Computed values

We ran r²SCAN on amorphous Al18Si17.6Sc4.4O42N18 (remark: a learned potential made the glass) and found that its calculated E_g (with band tails) is 3.158 eV.
When amorphous Si34.3Al3O42N20.7 is calculated with HSE06 (remark: a learned potential made the glass), the calculated E_g (with band tails) is 4.423 eV.
When amorphous Si80Sr20 oxynitride with 17% N is calculated with HSE06 (remark: a learned potential made the glass), the calculated E_g (with band tails) is 4.425 eV.
When amorphous SiO2 is calculated with r²SCAN (remark: a learned potential made the glass), the calculated E_g including band tails is 6.37 eV.
When amorphous Si18.3Al12.3Y6.7O57.6N5 is calculated with HSE06 (remark: a learned potential made the glass), the calculated E_g (with band tails) is 4.728 eV.
We ran r²SCAN on amorphous Al22Y9.8Sc3.9Si3.5O60.7 (remark: a learned potential made the glass) and found that its calculated E_g (with band tails) is 4.291 eV.
When amorphous Al18.9Si11La7.9O62.2 is calculated with r²SCAN (remark: a learned potential made the glass), the calculated E_g (with band tails) is 4.430 eV.
When amorphous Si16.8Al15Y4.8O63.4 is calculated with r²SCAN (remark: a learned potential made the glass), the calculated E_g (with band tails) is 4.690 eV.
When amorphous Al26.7La5.9Si3.5Y3.1O60.7 is calculated with HSE06 (remark: a learned potential made the glass), the calculated E_g (with band tails) is 5.379 eV.
We ran HSE06 on amorphous Al23Sc10.5Ti3.5Si1.9O61.1 (remark: a learned potential made the glass) and found that its calculated E_g (with band tails) is 4.670 eV.
We ran r²SCAN on amorphous Si24.3Y10.9O64.9 (remark: a learned potential made the glass) and found that its calculated E_g (with band tails) is 4.697 eV.
When amorphous Si32Sc2.8O59.4N5.9 is calculated with HSE06 (remark: a learned potential made the glass), the calculated E_g (with band tails) is 5.069 eV.
When amorphous La65Si35 oxynitride with 12% N is calculated with HSE06 (remark: a learned potential made the glass), the calculated E_g (with band tails) is 4.619 eV.
When amorphous Si13.4Sc10.1Y7.5Al6.3O62.7 is calculated with r²SCAN (remark: a learned potential made the glass), the calculated E_g (with band tails) is 4.330 eV.
When amorphous Si28.1La3.5Mg3.5O64.9 is calculated with HSE06 (remark: a learned potential made the glass), the calculated E_g (with band tails) is 5.697 eV.
We ran r²SCAN on amorphous Si19.5Mg9.7Y9.7O56.8N4.3 (remark: a learned potential made the glass) and found that its calculated E_g (with band tails) is 4.039 eV.
We ran HSE06 on amorphous Si20.5La12Ti2.8O64.7 (remark: a learned potential made the glass) and found that its calculated E_g (with band tails) is 5.101 eV.
When amorphous Al58Si42 oxynitride with 24% N is calculated with HSE06 (remark: a learned potential made the glass), the calculated E_g (with band tails) is 4.363 eV.
We ran HSE06 on amorphous Si74La26 oxynitride with 17% N (remark: a learned potential made the glass) and found that its calculated E_g (with band tails) is 4.785 eV.
When amorphous Si17.4Al9.9Ta4.6Sc3.5O60.7N3.9 is calculated with HSE06 (remark: a learned potential made the glass), the calculated E_g (with band tails) is 4.763 eV.
When glassy SiO2–Ta2O5–Y2O3 (89.5 mol% SiO2, 7.7 mol% Ta2O5, 2.8 mol% Y2O3) is calculated with HSE06 (remark: a learned potential made the glass), the calculated E_g (with band tails) is 5.436 eV.
When amorphous Si19.7Sr10.4Mg10O59.8 is calculated with HSE06 (remark: a learned potential made the glass), the calculated E_g (with band tails) is 5.381 eV.
When amorphous Si16.9Ta10.1Y5.5O67.4 is calculated with r²SCAN (remark: a learned potential made the glass), the calculated E_g (with band tails) is 4.085 eV.
When glassy SiO2–Al2O3–MgO (65.5 mol% SiO2, 13 mol% Al2O3, 21.5 mol% MgO) is calculated with HSE06 (remark: a learned potential made the glass), the calculated E_g (with band tails) is 5.769 eV.